{"compound": "K2PdS2", "space_group": "Cmc21", "method": "PET-OMAD-S (machine-learned potential)", "G_VRH [GPa]": 14.44, "Young's modulus E in the Hill approximation [GPa]": 38.01, "relative energy vs. the Immm polymorph [meV/atom]": 17.70, "Poisson's ratio (Hill)": 0.316, "longitudinal acoustic velocity (polycrystalline average) [km s⁻¹]": 3.976, "vt (polycrystal) [km s⁻¹]": 2.061}
{"compound": "Cd2B2SiO7", "space_group": "P-421m", "method": "SevenNet-0 (machine-learned potential)", "G_VRH [GPa]": 61.01, "Young's modulus E in the Hill approximation [GPa]": 161.4, "elastic tensor component C11 [GPa]": 277.9, "elastic tensor component C12 [GPa]": 117.2, "elastic tensor component C13 [GPa]": 88.98, "elastic tensor component C33 [GPa]": 233.6}